First-principles data

- ZnHgO2 (C2/c, no. 15): HSE06 formation energy -0.78 eV per atom
- Pb4ZnS4Te (Imm2, no. 44): PET-MAD-S 1.6 (machine-learned potential) volume 33.3 Å³ per atom
- Sn2SiGe2 (R3m, no. 160), at a pressure of 4 GPa: vdW-DF3-opt1 density of states within about 0.2 eV of the Fermi level 0.117 states/eV per atom
- Ti6RhNi (Pm-3, no. 200): PBEsol (remark: without LO-TO splitting) highest zone-center phonon frequency 307 cm⁻¹
- CuF3 (P6322), -2% biaxial strain in the (10-10) plane: BLYP+D3(BJ) lowest optical phonon at the zone centre (negative if imaginary) 147.1 cm⁻¹
- Ru5Ni (P-6m2, no. 187): r2SCAN lattice constant a 2.689 Å, lattice constant c 12.55 Å, density 11.92 g/cm³, mean distance to the nearest neighbour 2.589 Å, shortest distance from Ru to its first shell of neighbours 2.559 Å, longest distance from Ru to its first shell of neighbours 2.689 Å
- Cs2B2ZrO6 (R-3m, no. 166): HSE06+BSE binding energy of the lowest direct exciton 1.002 eV, refractive index at 589 nm with excitons 1.855
- W2CuPd3 (Pmm2, no. 25): EAM (force field) (remark: without LO-TO splitting) highest zone-center phonon frequency 193 cm⁻¹
- PtIrGe2 (Pmc2_1, no. 26): SevenNet-l3i5 (machine-learned potential) shear modulus (Hill average) 30.05 GPa, Young's modulus (Hill average) 84.48 GPa, Poisson's ratio (Hill average) 0.406, longitudinal speed of sound in a polycrystal 3.752 km/s, transverse speed of sound in a polycrystal 1.495 km/s, elastic Debye temperature 198.3 K
- Li3Lu2ScTe6 (P-31m, no. 162): WC volume 25.9 Å³ per atom
- BaPd (P6_3/mmc, no. 194): PBEsol formation energy -0.53 eV per atom
- Rb2HfCl4Br2 (I4/mmm): PBEsol volume 30.2 Å³ per atom
- Cd2GeS4 (I-42m, no. 121): vdW-DF-cx hole mass (harmonic mean over directions) 0.853 m_e
- Sr2MnSO6 (Fm-3m, no. 225): PBEsol (remark: not the ground state) shear modulus (Hill average) 82.08 GPa, Young's modulus (Hill average) 209.5 GPa, largest spin moment on one atom 4.133 μB, Poisson's ratio (Hill average) 0.276, longitudinal speed of sound in a polycrystal 6.986 km/s, transverse speed of sound in a polycrystal 3.885 km/s
- CsNaPdH2 (I4mm, no. 107): HSE06 calculated band gap 0.83 eV
- NiAs-type ScTe (P63/mmc), -1.5% uniaxial strain along [11-20]: PET-MAD-S 1.6 (machine-learned potential) energy relative to the unstrained cell 1.047 meV/atom, uniaxial stress, positive in tension -0.878 GPa